Computed values

Sc2S2BrI, neutral Sc vacancy (next to 2 I and 4 S) in a sheet, 36-atom cell by HISS (remark: doubtful) → valence band maximum below the vacuum level 7.3 eV
Sr2AgGa [Amm2], (010) surface, 9.1 Å film by r2SCAN+SOC (remark: doubtful: it includes the strain energy of another functional's geometry) → surface energy σ 0.6 J m⁻²
HfAu2Al [Fm-3m], Zn substituting for Au, 1 in 16 by vdW-DF2 (remark: doubtful) → substitution energy E_sub 0.9 eV
rhombohedral SrIrZnSn [R3m, No. 160], (11-20) face, d_slab = 6.6 Å by r²SCAN → surface energy σ 1.0 J m⁻²
monoclinic Ti10NiSnSb4 [C2, No. 5], neutral vacant Ti site (6-fold site), 32 atoms/cell by HSE06 → DOS near EF (about ±0.4 eV) 0.684 states/eV per atom
Al2Se3 [P3m1], neutral Al interstitial, 45-atom cell, Se-rich by LDA (remark: doubtful: it includes the strain energy of another functional's geometry) → E_form 3.5 eV
tetragonal Cs2CaCl2I2 [I4/mmm, No. 139] by PBEsol+D3(BJ) → elastic stiffness constant C13 6.33 GPa, elastic stiffness constant C33 41.43 GPa, elastic stiffness constant C44 1.01 GPa, Poisson's ratio from the Hill-averaged bulk and shear moduli 0.358, longitudinal sound speed in the polycrystalline material 2.734 km s⁻¹, aggregate shear-wave velocity VS 1.285 km s⁻¹
Cs2Mo3As3 [P-6m2], P substituting for As (site 2 of 2), 1 in 12 by GGA-PBEsol → substitution energy E_sub -0.2 eV
cubic Y2CuGa [Fm-3m, No. 225], (110) face, d_slab = 12.3 Å by r2SCAN+SOC → surface energy σ 1.2 J m⁻²
rhombohedral BaSr2Cu [R3m, No. 160], Sr-site Hf (site 1 of 2), 1 in every 14 substituted by r2SCAN+SOC (remark: doubtful: it includes the strain energy of another functional's geometry) → substitution energy E_sub 1.6 eV
hexagonal La2O3 [P-3m1], Si substituting for O (6-fold site), 5.56% Si by GGA-PBEsol (remark: doubtful: two programs disagree under PBEsol) → maximum local spin moment 0.812 Bohr magnetons
triclinic Sc5SbTe5 [P-1, No. 2], neutral vacant Te site (site 1 of 3), 33-atom supercell, elemental reference states by GGA-PBEsol → E_form 3.4 eV
NiCu [C2/m], (001) surface, 4.2 Å film by r²SCAN → DOS near EF (about ±0.2 eV) 0.896 states/eV per atom, maximum local spin moment 0.587 Bohr magnetons
BaInCrF6 [P3m1], Hg substituting for In, 1 in 6 by r²SCAN → unit cell dimension a 5.746 Å, unit cell dimension c 4.658 Å, average distance from the dopant site to its 12 nearest neighbors 2.889 Å, change in average atomic volume -0.390 %
orthorhombic LaYIrGa [Amm2, No. 38], (010) face, d_slab = 4.2 Å by HSE06 → DOS near EF (about ±0.2 eV) 0.534 states/eV per atom
orthorhombic NbTe5 [Cmcm, No. 63] by HSE06+D3(BJ) (remark: doubtful: it includes the strain energy of another functional's geometry) → formation energy from the elements -0.2 eV atom⁻¹